Ag2 Ga1 O4 Sb1 in P-3m1, trigonal | DFT-PBEsol | V/N 13.9 Å^3/atom
Au1 Cu1 Mg4 in I422, tetragonal | DFT-HSE06 | lowest zone-center optical phonon frequency (negative if imaginary) 104.7 cm-1
Cs1 Cu1 Te1 in P-6m2, hexagonal | CAM-B3LYP | computed energy gap 4.04 eV
Cu1 Ti1 in Cmmm, orthorhombic | TPSS | D(E) averaged from about 0.4 eV below to about 0.4 eV above E_F 1.073 states/eV per atom
As4 Mo1 Ta1 W2 in Pmm2, orthorhombic, on the lattice of TaW2MoP4 | DFT-PBEsol | D(E) averaged from about 0.2 eV below to about 0.2 eV above E_F 0.445 states/eV per atom
Li2AlRhO4 in P2/m | DFT-PBEsol | V/N 8.7 Å^3/atom
Al6 B1 Ga1 N8 in F-43m, cubic | DFT-r2SCAN | lowest zone-center optical phonon frequency (negative if imaginary) 204.1 cm-1 | average lattice thermal conductivity at 300 K 28.15 W m⁻¹ K⁻¹ | mean κ_lat of the monoisotopic crystal at T = 300 K 28.64 W m⁻¹ K⁻¹
Cd3 Sn1 Te4 in I-42m, tetragonal | PET-OMat-S (machine-learned potential) | lowest zone-center optical phonon frequency (negative if imaginary) 37.74 cm-1
AgNaCdSiS4 in I-4 | DFT-r2SCAN (remark: without LO-TO splitting) | highest optical phonon frequency at Γ 517 cm-1
Ba1 Bi2 Ca1 Zn1 in Cmc21, orthorhombic, +1% biaxial strain in the (001) plane | vdW-DF3-opt2 (remark: without LO-TO splitting) | highest optical phonon frequency at Γ 214 cm-1
Au4 Ba1 Sr7 in P3m1, trigonal | DFT-PBEsol | D(E) averaged from about 0.4 eV below to about 0.4 eV above E_F 0.756 states/eV per atom | VRH shear modulus G 5.93 GPa | E_VRH 15.88 GPa | maximum zone-centre vibrational frequency of the computational cell 112.9 cm-1 | ΔE_mix vs. P-3m1 Ba2Au and P-3m1 Sr2Au 0.936 meV per atom | ν_VRH 0.339
wolframite InTaO4 in P2/c, monoclinic | optB86b-vdW | computed energy gap 3.69 eV